Simulation summary

nitrogen (C2/c, No. 15) (-1% [001] uniaxial strain) was studied in PET-OMAD-S+D3(BJ) (machine-learned potential) (remark: doubtful: it relaxed to a cell whose proportions differ from the given one's by over 8%), where its strain energy equals -0.081 meV per atom and its tension-positive uniaxial stress equals -0.008 GPa.
Within r2SCAN meta-GGA, strontium peroxide (Immm, No. 71) (-2% [100] uniaxial strain) is found to have a strain energy of 1.625 meV per atom and a tension-positive uniaxial stress of -1.644 GPa.
alpha-quartz germania (P3₁21, No. 152) (-1.6% [1-100] uniaxial strain) was studied in rigid-ion Morse (force field), where its strain energy equals 0.531 meV per atom and its tension-positive uniaxial stress equals -0.649 GPa.
Within r2SCAN meta-GGA, SrCaO2 (R-3m) (-3% biaxial strain in the (11-20) plane) is found to have a strain energy of 20.39 meV per atom and a direction-averaged in-plane stress σip (positive for tension) of -7.056 GPa.
K₃RbGe₂As₄ (Cm, No. 8) (+1% [100] uniaxial strain) was studied in r2SCAN meta-GGA, where its strain energy equals 0.306 meV per atom and its tension-positive uniaxial stress equals 0.312 GPa.
Within DFT-LDA, GaAlB₂P₄ (Pm, No. 6) (-2.4% (100) biaxial strain) is found to have a strain energy of 16.25 meV per atom and a direction-averaged in-plane stress σip (positive for tension) of -7.274 GPa.
SrCoF₆ (R-3m, No. 166) (+1.5% [1-100] uniaxial strain) was studied in GGA-PBEsol (remark: doubtful), where its strain energy equals 0.408 meV per atom and its tension-positive uniaxial stress equals 0.611 GPa.
VNbWC₃ (I4mm, No. 107) (+1.5% [100] uniaxial strain) was studied in PET-MAD-S 1.6 (machine-learned potential), where its strain energy equals 2.161 meV per atom and its tension-positive uniaxial stress equals 4.507 GPa.
indium monosulfide (Pnnm, No. 58) (-0.8% (001) biaxial strain) was studied in r2SCAN meta-GGA, where its strain energy equals 0.976 meV per atom and its direction-averaged in-plane stress σip (positive for tension) equals -0.738 GPa.
In₄SbPBi₂ (I-4, No. 82) (+2% (001) biaxial strain) was studied in r2SCAN meta-GGA, where its strain energy equals 4.835 meV per atom and its direction-averaged in-plane stress σip (positive for tension) equals 1.113 GPa.
Fr2NbSeCl5 (I4mm) (+1.5% uniaxial strain along [001]) was studied in r2SCAN meta-GGA, where its strain energy equals 0.169 meV per atom and its tension-positive uniaxial stress equals 0.133 GPa.
platinum monosulfide (P4₂/mmc, No. 131) (strained +2.25% in shear between [110] and [001]) was studied in GFN1-xTB (tight binding) (remark: doubtful: it relaxed to a cell whose proportions differ from the given one's by over 8%), where its strain energy equals 0.519 meV per atom and its shear stress component equals 0.389 GPa.
Within r2SCAN meta-GGA, Sr₂CuInO₃S (P4/nmm, No. 129) (-0.8% (001) biaxial strain) is found to have a strain energy of 1.247 meV per atom and a direction-averaged in-plane stress σip (positive for tension) of -1.551 GPa.
Si7C (Pmm2) (-0.8% uniaxial strain along [100]) was studied in r2SCAN meta-GGA, where its strain energy equals 0.594 meV per atom and its tension-positive uniaxial stress equals -1.302 GPa.
Within DFT-LDA, B2 PdAl (Pm-3m) (+1.2% biaxial strain in the (001) plane) (remark: doubtful: the k-mesh, or the interpolation on it, may be too coarse) is found to have a strain energy of 0.849 meV per atom and a direction-averaged in-plane stress σip (positive for tension) of 1.182 GPa.
Within HSE06 hybrid DFT, L12 Fe₃Pt (-1.5% (111) biaxial strain) (remark: doubtful: the cells may be in different spin or electronic states, so their differences needn't come from the stated change) is found to have a strain energy of -32.85 meV per atom and a direction-averaged in-plane stress σip (positive for tension) of -5.120 GPa.
ferroelectric orthorhombic hafnia (-1% (100) biaxial strain) was studied in r2SCAN meta-GGA, where its strain energy equals 3.172 meV per atom and its direction-averaged in-plane stress σip (positive for tension) equals -4.568 GPa.
Within DFT-LDA, YClBr₂ (C2/m, No. 12) (biaxially strained by +2.25% in the (001) plane, cell otherwise fixed) is found to have a strain energy of 3.575 meV per atom and a direction-averaged in-plane stress σip (positive for tension) of 0.780 GPa.
Within EAM (force field), L12-ordered Au₃Cu (strained +2.4% in shear between [110] and [001]) is found to have a strain energy of 1.379 meV per atom and a shear stress component of 1.199 GPa.
Within DFT-LDA, ordered AlAs₀.₅Sb₀.₅ (P3m1, No. 156) (biaxially strained by -3.6% in the (10-10) plane, cell otherwise fixed) is found to have a strain energy of 34.13 meV per atom and a direction-averaged in-plane stress σip (positive for tension) of -6.444 GPa.
SrInClBr₂ (P2₁/m, No. 11) (biaxially strained by +2.4% in the (001) plane, cell otherwise fixed) was studied in GGA-PBEsol, where its strain energy equals 3.904 meV per atom and its direction-averaged in-plane stress σip (positive for tension) equals 0.763 GPa.
calcium pyrovanadate (P-1, No. 2) (-1.5% [010] uniaxial strain) was studied in PET-OMat-S (machine-learned potential), where its strain energy equals 1.114 meV per atom and its tension-positive uniaxial stress equals -1.717 GPa.
Within vdW-DF3-opt2, hexagonal-diamond Ge (P63/mmc) (+2% uniaxial strain along [1-100], other dimensions held) is found to have a strain energy of 3.315 meV per atom and a tension-positive uniaxial stress of 2.388 GPa.
Within MACE-MPA-0 (machine-learned potential), CuIn₂AsSe₂ (I-4m2, No. 119) (-3% (001) biaxial strain) is found to have a strain energy of 7.740 meV per atom and a direction-averaged in-plane stress σip (positive for tension) of -1.514 GPa.
Within MS-B86bl, RaSrSTe (R3m, No. 160) (+2% [0001] uniaxial strain) is found to have a strain energy of 1.966 meV per atom and a tension-positive uniaxial stress of 0.898 GPa.
ZnIn₂SnO₆ (R3, No. 146) (uniaxial [0001] strain of +2.4%, laterally clamped) was studied in r²SCAN+rVV10, where its strain energy equals 4.686 meV per atom and its tension-positive uniaxial stress equals 5.171 GPa.
Within r2SCAN meta-GGA, ScIn₂N₃ (P-3m1, No. 164) (-0.5% (0001) biaxial strain) is found to have a strain energy of 0.972 meV per atom and a direction-averaged in-plane stress σip (positive for tension) of -2.239 GPa.
L12 Mn₃Ge (Pm-3m, No. 221) (-1.2% [001] uniaxial strain) was studied in HSE06 hybrid DFT (remark: doubtful), where its strain energy equals 0.559 meV per atom and its tension-positive uniaxial stress equals -0.968 GPa.
Within r2SCAN meta-GGA, orthorhombic BaSi2 (Pnma) (+1.5% uniaxial strain along [001], other dimensions held) is found to have a strain energy of 1.250 meV per atom and a tension-positive uniaxial stress of 0.881 GPa.
Within vdW-DF-cx, InGaSSe (R3m, No. 160) (biaxially strained by -3% in the (0001) plane, cell otherwise fixed) is found to have a strain energy of 15.41 meV per atom and a direction-averaged in-plane stress σip (positive for tension) of -3.466 GPa.
Within PET-OMat-S (machine-learned potential), VPt (P4/mmm) (+4.5% biaxial strain in the (100) plane, other dimensions held) is found to have a strain energy of 91.65 meV per atom and a direction-averaged in-plane stress σip (positive for tension) of 20.98 GPa.
Within GGA-PBEsol, GaAl₂P₂As (P3m1, No. 156) (-1% [11-20] uniaxial strain) is found to have a strain energy of 0.835 meV per atom and a tension-positive uniaxial stress of -1.230 GPa.